DFT results

compound, symmetry, case, functional, remark, result
α-cristobalite SiO2(101) with 4.9 Q³ silanols/nm², -, "O atom (in C6H14O3V; bonded to V; accepting an H bond from O) of the adsorbed product of the step O-H* + VO(OiPr)3 → O-VO(OiPr)2* + iPrOH, surface coverage 0.61 nm⁻²", r2SCAN ΔSCF on r2SCAN+rVV10 geometries, "its lab check passed, but had no case like this; the product may have lower forms", "O 1s core ionization energy (relative to the vacuum level of the surface with no adsorbate, calibrated using one experimental peak) 536.89 eV; O 1s binding energy shift relative to the substrate peak -1.09 eV; initial-state component of the O 1s binding energy shift with respect to the substrate line 0.39 eV; final-state relaxation term in BE(O 1s) − BE(substrate O 1s) -1.48 eV"
β-Si3N4(0001) with 6.0 Si-H/nm² and 6.0 NH/nm², -, "reaction Si-H* + RuO4 → Si-(RuO4·H)*, A = 1.50 nm² per cell", HSE06-D3(BJ)//r2SCAN+rVV10, r2SCAN+rVV10 missed its lab check on barriers, ΔE_TS (vs. separated reactants) -0.26 eV
β-ZrF4 (-111) surface, -, "reaction Zr* + 4 F* + 2 Sn(acac)2(g) → Zr vacancy + ZrF2(acac)2(g) + 2 SnF(acac)(g) at a top Zr atom (originally bonded to 6 F), surface area of 1.80 nm² per cell", r2SCAN+rVV10, this method missed its lab check on which materials etch, ΔE_rxn per atom removed (overall reaction) 1.86 eV
first intermediate in the aqueous cleavage of the Si-O bond of SiF3-OSiH3 (a cluster model of SiO2) by F⁻ with NH4⁺, -, "3 further explicit waters, etchant at 1 mol/L, its parts already together, associative path; at this point: adduct", B3LYP-D4/C-PCM, -, Si–O(leaving group) distance 1.657 Å
vitreous Sc2O3, -, "one H2O molecule, lowest-energy site in one cell, centered 1.58 Å from the nearest atom of the pristine glass, shortest contact H–O 1.40 Å", r2SCAN+rVV10, "not checked against measurements; a learned potential made the glass; bonds of the glass change; for the intact gas, which may also react with the glass", "solution energy (relative to the free gas, negative if bound) -0.55 eV; change in zero-point energy on dissolution 0.07 eV"
amorphous In-Ga-Zn oxide (In:Ga:Zn = 2:1:3), -, "In atom (neighbours O at 2.03, 2.17, 2.17, 2.22, 2.24 and 2.39 Å; nearest metal Zn at 2.89 Å), defect-free, quenched sample 2", r2SCAN ΔSCF, not checked against measurements; a learned potential made the glass, indium 3d core-level binding energy minus its mean value in the film without defects 0.28 eV
tungsten monocarbide, "P-6m2, No. 187", "free-standing 4.97 nm thick (0001) film, 35-atomic-layer slab, W termination on both surfaces, 300 K, current ∥ [11-20]", PBEsol + non-self-consistent spin-orbit coupling on rescaled r2SCAN geometries, not checked against measurements, ballistic Landauer conductance per width 20.3 G₀/nm; Sharvin conductance per unit area 0.319 ×10¹⁵ S/m²; conductance per unit cross section relative to bulk in the ballistic limit 1.07; conductivity normalised by its bulk value at the same constant τ 1.03
wurtzite Al0.67Sc0.33N doped with 16.7% La on the cation sites, -, "(0001) epitaxial film, +2% biaxial strain, alloy modeled by one Al24Sc16La8N48 SQS", DFT-LDA, the same calculation in r2SCAN+rVV10 missed its lab check, high-frequency dielectric constant perpendicular to the c axis 6.42; out-of-plane optical dielectric constant (parallel to c) 6.64
"freestanding Hf0.5Zr0.5O2 membrane with (001) faces and 6 cation layers, derived from the polar oIII polymorph (Pca2_1)", -, "[001] polar axis, layer-by-layer Hf/Zr ordering, H2O adsorption on both faces (3 per face per 26 Å²), faces assigned by as-cut polarity", LDA on r2SCAN+rVV10 geometries, not checked against measurements, parent-crystal ΔE vs. bulk monoclinic (P21/c) 43.9 meV per cation
interfacial Cl in coherently matched Rh(111)/Ru(0001), -, "occupying the Rh lattice site 3.3 Å from the boundary plane, 0.75 nm² of interface per impurity atom, 1:1 surface cell coincidence, in-plane misorientation 0°, Ru slab strained by -0.6% and -0.6%", r2SCAN meta-GGA, "not checked against measurements; an idealized interface, with no sites tried inside the Ru", energy of the segregated solute minus that of the solute on a substitutional site in bulk Rh -0.14 eV
reaction (CH3)3CN* + O* → CH3C(CH2)(CH3)N* + OH* on the Mo(321) surface, -, -, rev-vdW-DF2, not checked against measurements, energy of reaction with all species adsorbed separately 0.09 eV
splitting of an adsorbed Si2 molecule into 2 Si adatoms on Ru(10-15), -, -, r2SCAN+rVV10//rev-vdW-DF2, the same calculation in rev-vdW-DF2 missed its lab check; an adsorbate's atoms are at most weakly bonded to each other, reaction barrier measured from the adsorbed reactant 0.86 eV